r2SCAN ΔSCF on r2SCAN+rVV10 geometries run on clean Cu2O(111), C atom (in C2H5Zn; bonded to 2 H, C and Zn) of reacted ZnEt2 (split into C2H5Zn (on Cu and O) and C2H5O (with O from the slab, with no bond to the surface)), coverage 0.81 per nm² (remark: its lab check passed, but had no case like this; another termination may be more stable; the surface is metastable, as it has a lower form; includes a rearrangement of the slab; other products may be lower) finished: binding energy Eb of the carbon 1s level with respect to the vacuum level of the surface without adsorbates (calibrated to one measured line) = 289.25 eV
r2SCAN ΔSCF on r2SCAN+rVV10 geometries run on amorphous Ta2O5 with 4.7 OH groups/nm², C atom (in C8H20N2OTa; bonded to N and 3 C) of the adsorbed product of the step O-Ta(NtBu)(NEt2)2* + H2O → O-Ta(NtBu)(NEt2)(OH)* + HNEt2 (earlier: Ta(NtBu)(NEt2)3 binds at O-H and loses NEt2 as HNEt2), coverage 0.79 per nm² (remark: its lab check passed, but had no case like this; one small patch, and a learned potential made the glass; the surface is metastable, as it has a lower form; the product may have lower forms) finished: binding energy Eb of the carbon 1s level with respect to the vacuum level of the surface without adsorbates (calibrated to one measured line) = 290.37 eV
HSE06 ΔSCF on r2SCAN+rVV10 geometries run on a-SiO2 (4.1 Si-CH3/nm²), C atom (in C12H28HfO4; bonded to H, O and 2 C; one of 4 alike) of reacted Hf(OiPr)4 (split into C9H21HfO3 (on O) and C3H7O (on Si)), coverage 0.34 per nm² (remark: its lab check passed, but had no case like this; one small patch, and a learned potential made the glass; other products may be lower) finished: binding energy Eb of the carbon 1s level with respect to the vacuum level of the surface without adsorbates (calibrated to one measured line) = 291.44 eV
HSE06 ΔSCF on r2SCAN+rVV10 geometries run on clean (001)-oriented monoclinic HfO2 surface, C atom (bonded to O and 2 C, and to O of the surface) of intact adsorbed hexafluoroacetylacetone (enol), coverage 0.95 per nm² (remark: its lab check passed, but had no case like this; the surface is metastable, as it has a lower form; at best metastable, as a reacted form is lower; a bond of the surface opens) finished: binding energy Eb of the carbon 1s level with respect to the vacuum level of the surface without adsorbates (calibrated to one measured line) = 294.64 eV
RPBE ΔSCF on r2SCAN+rVV10 geometries run on bare Cu(100), C atom (in C5O5W; bonded to O and W, and to Cu of the surface; one of 4 alike) of reacted W(CO)6 (split into C5O5W (on Cu) and CO (on Cu)), coverage 0.99 per nm² (remark: its lab check passed, but had no case like this; other products may be lower) finished: BE(C 1s) relative to the Fermi edge with single-line experimental calibration = 285.82 eV
HSE06 ΔSCF on r2SCAN+rVV10 geometries run on (0001) surface of β-Si3N4 with NH2 and NH coverages of 6.0 and 6.0 nm⁻², C atom (in a molecule with no bond to the surface; bonded to 2 C and 2 Co) of intact adsorbed dicobalt hexacarbonyl tert-butylacetylene, coverage 0.67 per nm² (remark: its lab check passed, but had no case like this; less sure, as electrons probably drifted into a level that the hole pulls down) finished: binding energy Eb of the carbon 1s level with respect to the vacuum level of the surface without adsorbates (calibrated to one measured line) = 289.34 eV
HSE06 ΔSCF on r2SCAN+rVV10 geometries run on α-Al2O3 (0001) (hydroxylated, bridging OH: 15.3 nm⁻²), C atom (in a molecule with no bond to the surface; bonded to 3 H and C) of intact adsorbed Pt(MeCp)Me3, coverage 0.73 per nm² (remark: its lab check passed, but had no case like this) finished: binding energy Eb of the carbon 1s level with respect to the vacuum level of the surface without adsorbates (calibrated to one measured line) = 289.83 eV
PBEsol ΔSCF on r2SCAN+rVV10 geometries run on bare Si0.5Ge0.5(100), with buckled dimers (p(2×2)), C atom (in C9H17HfN2; bonded to 3 H and N; one of 4 alike) of reacted HfCp(NMe2)3 (split into C9H17HfN2 (on Ge) and C2H6N (on Si)), coverage 0.82 per nm² (remark: its lab check passed, but had no case like this; one random arrangement of the alloy; other products may be lower) finished: binding energy Eb of the carbon 1s level with respect to the vacuum level of the surface without adsorbates (calibrated to one measured line) = 291.03 eV